Computed values

With r2SCAN, we obtain for hexagonal Ba4SrInAl5 [P-6m2] an average QTAIM atomic volume of Ba of 31.0 Å3, an average QTAIM atomic volume of Sr of 24.7 Å3, an average QTAIM atomic volume of In of 63.1 Å3 and an average QTAIM atomic volume of Al of 28.6 Å3.